crystal  symmetry  system  method  remark  defect formation energy [eV]
rhombohedral Y₈Si₃Te₃Se  R3̄m  neutral Si vacancy (V_Si), 30-atom supercell, elemental reference states  SG4  doubtful: it includes the strain energy of another functional's geometry  2.47